* C4H14Br2CoN2O6 [P2_1/c], using the C4H14Cl2CoN2O6 cell parameters: HSE06 net magnetic moment 0.10 μB/atom
* Tm2PdPtP2 [P-4m2]: PET-OMat-S (machine-learned potential) lowest optical phonon at the zone centre (negative if imaginary) 49.10 cm⁻¹
* Ba2SiO4 (barium orthosilicate) [P2_1/m], -3.6% biaxial strain in (100), no Poisson relaxation: PBEsol computed band gap 4.84 eV
* PbCdF4 [P4/mmm], 15 GPa: HSE06 (remark: doubtful) hole mass (harmonic mean over directions) 2.097 m_e
* AgNi2VS4 [P-42m], +1% equibiaxial strain in (001): v2-sregTM spin polarisation near the Fermi level -82.11 %, largest spin moment on one atom 0.637 μB
* NbNiGe [Pnma]: r²SCAN density of states within about 0.4 eV of the Fermi level 0.584 states/eV per atom
* VPt2Al4 [R-3m]: PBEsol (remark: not the ground state) formation energy -0.78 eV/atom
* IrCu11 [C2/m]: PBEsol formation energy 0.04 eV/atom
* Co5RuCu [I4mm]: PBEsol volume 10.9 Å³/atom
* HfMn2Al5 [I4/mmm]: PBEsol volume 14.7 Å³/atom
* HoBi2O4Cl [P4/mmm]: HSE06 net magnetic moment 0.50 μB/atom
* BeCdHgTe3 [Cm]: PBEsol computed band gap 0.71 eV
* Mo2GaC [R-3m]: PBEsol volume 13.2 Å³/atom
* Mg3Zn2Se2Te3 [Imm2]: HSE06 computed band gap 2.65 eV
* Sr5PbSe6 [P-31m]: r2SCAN0 computed smallest direct gap 4.150 eV
* TiGa2 [Cmmm], ε = +2.4% along [010], all other strain components zero: WC density of states within about 0.2 eV of the Fermi level 0.445 states/eV per atom